DFT results

We ran DFT (LDA) on the (110) face of Ca2LaCu (#99) (5.1 Å thick film) (remark: doubtful: it includes the strain energy of another functional's geometry) and found that its surface formation energy is 0.64 J m-2.

We ran PET-OMat-S (machine-learned potential) on the (101) face of Ca5Pd4Ag (#123) (13.7 Å thick film) and found that its surface formation energy is 0.93 J m-2.

When the (11-20) surface of BaCaPt2Ga2 (P-3m1) (8.8 Å film) is calculated with MS0 (remark: doubtful: it includes the strain energy of another functional's geometry), the surface formation energy is 0.81 J m-2.

We ran r2SCAN+SOC on the (11-20) surface of Zn2InSb2 (P-3m1) (6.5 Å film) (remark: doubtful: it includes the strain energy of another functional's geometry) and found that its surface formation energy is 0.47 J m-2.

We ran MACE-MPA-0 (machine-learned potential) on the (010) surface of Co2P2O7 (P21/c) (14.5 Å film) (remark: not the ground state) and found that its surface formation energy is 0.40 J m-2.

We ran PET-OMat-S (machine-learned potential) on the (010) face of Ta2Mo2C3 (#12) (6.2 Å thick film) and found that its surface formation energy is 2.87 J m-2.

We ran DFT-PBEsol on the (100) surface of CdSbP (C2) (8.8 Å film) and found that its surface formation energy is 0.48 J m-2.

When the (110) face of YGe3 (#63) (7.8 Å thick film) is calculated with MACE-MPA-0 (machine-learned potential), the surface formation energy is 1.06 J m-2.

When the (100) surface of BaIrPtGa2 (P4/nmm) (8.7 Å film) is calculated with DFT (r2SCAN), the surface formation energy is 1.03 J m-2.

We ran SOGGA on the (11-20) face of PdCu2Sn2 (#187) (4.4 Å thick film) (remark: doubtful: it includes the strain energy of another functional's geometry) and found that its surface formation energy is 0.89 J m-2.

When the (11-20) surface of V3Cr4 (R3m) (8.1 Å film) is calculated with r2SCAN+rVV10 (remark: doubtful: it includes the strain energy of another functional's geometry), the surface formation energy is 3.52 J m-2.

When the (100) surface of Mg5HfAu6 (C2/m) (7.0 Å film) is calculated with HISS (remark: doubtful: it includes the strain energy of another functional's geometry), the surface formation energy is 0.90 J m-2.

When the (100) face of Nb6MoCr (#139) (11.3 Å thick film) is calculated with DFT (LDA) (remark: doubtful: it includes the strain energy of another functional's geometry), the surface formation energy is 2.75 J m-2.

We ran PET-OMAD-S (machine-learned potential) on the (0001) surface of Sc4Ir2Rh (R-3m) (14.6 Å film) and found that its surface formation energy is 1.14 J m-2.

We ran r2SCAN+rVV10 on the (10-10) surface of Hf3PdNi2Al3 (P-62m) (6.0 Å film) (remark: doubtful: it includes the strain energy of another functional's geometry) and found that its surface formation energy is 2.64 J m-2.

We ran optB88-vdW on the (101) face of Rh5AgIn4 (#123) (12.5 Å thick film) (remark: doubtful: it includes the strain energy of another functional's geometry) and found that its surface formation energy is 1.87 J m-2.

When the (10-10) face of manganese monogermanide (#191) (15.9 Å thick film) is calculated with hybrid DFT (HSE06) (remark: doubtful: it includes the strain energy of another functional's geometry), the surface formation energy is 0.76 J m-2.

We ran DFT (LDA) on the (110) face of ScZr2Bi (#63) (8.3 Å thick film) (remark: doubtful: it includes the strain energy of another functional's geometry) and found that its surface formation energy is 1.79 J m-2.

When the (100) face of ScNiSi3 (#65) (5.7 Å thick film) is calculated with DFT-PBEsol, the surface formation energy is 1.78 J m-2.

When the (001) face of TaIrSi (#62) (14.5 Å thick film) is calculated with DFT (r2SCAN), the surface formation energy is 3.10 J m-2.

When the (110) face of ThNiPb (#216) (7.0 Å thick film) is calculated with r2SCAN+rVV10, the surface formation energy is 1.58 J m-2.

When the (0001) face of TaRu3 (#166) (15.4 Å thick film) is calculated with hybrid DFT (HSE06) (remark: doubtful: it includes the strain energy of another functional's geometry), the surface formation energy is 2.39 J m-2.

When the (010) surface of Au4Cu2Zn3 (C2/m) (7.6 Å film) is calculated with DFT (r2SCAN), the surface formation energy is 1.26 J m-2.

When the (100) face of Cd3Zn3S4Se2 (#5) (12.1 Å thick film) is calculated with Stillinger-Weber (force field), the surface formation energy is 0.93 J m-2.